Calculated properties

optB88-vdW//rev-vdW-DF2 run on the reaction Ta(N(CH3)2)3(NH)* → Ta(N(CH3)2)3N* + H* on N-terminated ε-TaN(10-11) (remark: the same calculation in rev-vdW-DF2 missed its lab check) finished: activation barrier from the adsorbed reactant = 1.30 eV
optB88-vdW//rev-vdW-DF2 run on reaction Ru(C2H5)Cp(CO)2* → Ru(cyclo[CCHCHCHCH])(C2H5)(CO)2* + H* on Ru(0001) precovered with 1.3 (Cp) per nm², 1.59 nm² cell (remark: the same calculation in rev-vdW-DF2 missed its lab check on clean surfaces' barriers) finished: activation barrier from the adsorbed reactant = 0.33 eV, energy of the transition state relative to the gas-phase reactant = -2.37 eV, energy of the transition state less that on the clean surface, both relative to the gas = -0.03 eV
rev-vdW-DF2 run on CHCHCHC(CH)CHC(a) → CCHCHC(CH)CHC(a) + H(a) on the Rh(111) facet (remark: this method missed its lab check) finished: activation barrier from the adsorbed reactant = 0.44 eV
r2SCAN+rVV10//rev-vdW-DF2 run on elementary step SiH₃OCH(CH₃)₂* + * → CH₃CH(CH₃)O* + SiH₃* on Si-terminated TiSi₂(111) in the C54 phase (remark: the same calculation in rev-vdW-DF2 missed its lab check; a lower path, on which other bonds change too, may exist; the barrier may be too low, as DFT didn't follow the whole path; DFT didn't follow the whole path) finished: activation barrier from the adsorbed reactant = 0.75 eV, energy of the transition state relative to the gas-phase reactant = 0.00 eV
rev-vdW-DF2 run on elementary step Al(N(CH₃)₂)F₂* → AlF₂* + N(CH₃)₂* over γ-TiAl(110) with Al termination (remark: this method missed its lab check) finished: activation barrier from the adsorbed reactant = 0.97 eV, energy of the transition state relative to the gas-phase reactant = -1.55 eV
optB88-vdW//rev-vdW-DF2 run on the reaction C2H6* → 2 CH3* on Al/Ir-terminated IrAl(110) (remark: the same calculation in rev-vdW-DF2 missed its lab check) finished: activation barrier from the adsorbed reactant = 2.92 eV, energy of the transition state relative to the gas-phase reactant = 2.64 eV
optB88-vdW//rev-vdW-DF2 run on C₂H₆_ad → 2 CH₃_ad on Mo(111) (remark: the same calculation in rev-vdW-DF2 missed its lab check) finished: activation barrier from the adsorbed reactant = 1.88 eV, energy of the transition state relative to the gas-phase reactant = 1.54 eV
rev-vdW-DF2 run on reaction Rh(acac)(CO)2* → Rh(acac)(CO)* + CO* on Al/Rh-terminated RhAl(110), acac: acetylacetonate (remark: this method missed its lab check) finished: activation barrier from the adsorbed reactant = 0.51 eV, energy of the transition state relative to the gas-phase reactant = -2.26 eV